With r2SCAN+rVV10, we obtain for the etch step (*O)Si(OH)3 + H3PO4(g) → *OH + Si(OH)3(OPO(OH)2)(g) (H3PO4 breaking the last Si-O back bond; once the site has reacted with 2 H2O) on a-SiO₂ surface with OH coverage of 4.1 nm⁻² (Si site with initial Si-O bond lengths of 1.61, 1.61, 1.63 and 1.65 Å, cleavage of the 1.63 Å bond, 1.45 nm² surface cell) (remark: one patch of a glass that a learned potential made; one site of one small amorphous model; the surface is metastable, as it has a lower form) a vacuum-referenced highest occupied eigenvalue of the slab prior to the step of -8.03 eV, an energy of the lowest unoccupied state of the initial slab, referenced to vacuum of -1.81 eV and a difference in outward supercell dipole between the transition state and the starting surface (TS minus surface) of 0.04 e Å.